| crystal | case | functional | remark | segregation energy relative to the same defect in bulk WSi2 (negative = favourable) [eV] |
|---|---|---|---|---|
| diffusion of the pair of substitutional B and a vacancy on Si sites along the (112)[1-10] symmetric tilt grain boundary in C11b WSi2 | - | RPBE | not checked against measurements | -2.93 |
| diffusion of the interstitial N along the coincidence interface of tetragonal WSi2(110) with N-terminated TiN(111) | matched at 4:9 surface cells, rotated by 0.2°, TiN strained by 1.2% and 0.4% | RPBE | the same calculation in r2SCAN missed its lab check; an idealized interface; some host atoms leave their sites in the lowest form | -3.29 |